We ran DFT-r2SCAN on Ti3Pt2Ga4 (No. 12) and found that its incompressibility is 147 GPa.
We ran r2SCAN+U on ZnCo(PO4)(OH) (P-1) and found that its incompressibility is 59 GPa.
We ran DFT-r2SCAN on BaMo3Se3 (No. 176) and found that its incompressibility is 60 GPa.
We ran DFT-r2SCAN on Sc6PtSn2 (P-62m) and found that its incompressibility is 79 GPa.
When MnRh4Ga3 (R-3m) is calculated with DFT-r2SCAN, the incompressibility is 205 GPa.
We ran r2SCAN+rVV10 on C6H3OP (No. 62) and found that its incompressibility is 11 GPa.
We ran r2SCAN+rVV10 on Sn5O6 (No. 14) and found that its incompressibility is 34 GPa.
We ran DFT-r2SCAN on Hf2GaC (No. 160) and found that its incompressibility is 146 GPa.
When copper aluminum ditelluride (No. 122) is calculated with r2SCAN+rVV10, the incompressibility is 59 GPa.
We ran r2SCAN+U on manganese(II,III) oxide (No. 57) and found that its incompressibility is 159 GPa. In the lab, Mn3O4 (Pbcm) shows a bulk modulus of 166.6 GPa (high-pressure marokite type, powder, isothermal, zero-pressure value from 10-39 GPa data, derivative assumed 4, static compression).
We ran DFT-r2SCAN on Ni9IrZn2 (No. 123) and found that its incompressibility is 205 GPa.
When Sc6Ni5Rh (No. 65) is calculated with DFT-r2SCAN, the incompressibility is 121 GPa.
When CoAsO4 (C2/m) is calculated with r2SCAN+U+rVV10, the incompressibility is 89 GPa.
When Pd6AuZn (No. 12) is calculated with DFT-r2SCAN, the incompressibility is 174 GPa.
When lithium beryllium silicate (No. 20) is calculated with DFT-r2SCAN, the incompressibility is 115 GPa.
We ran DFT-r2SCAN on Ca5Cu2Cd (I4/mcm) and found that its incompressibility is 31 GPa.